Q: What does LDA give for LiPbAlP$_{2}$ in Pmmm, no. 47?
A: The mass density is 4.457 g/cm3, the average nearest-neighbour interatomic distance is 2.521 angstrom, the lattice parameter a is 3.629 angstrom, the unit-cell edge length b is 4.725 angstrom, the lattice parameter c is 6.585 angstrom and the mean P-site bond distance (CN = 4) is 2.451 angstrom.

Q: What does PBE+D3(BJ) give for As$_{2}$SeTe$_{2}$ in R$\bar{3}$m, no. 166?
A: The mass density is 6.305 g/cm3, the average nearest-neighbour interatomic distance is 2.805 angstrom, the lattice parameter a is 3.945 angstrom, the lattice parameter c is 28.37 angstrom and the shortest interatomic distance involving Te is 2.803 angstrom.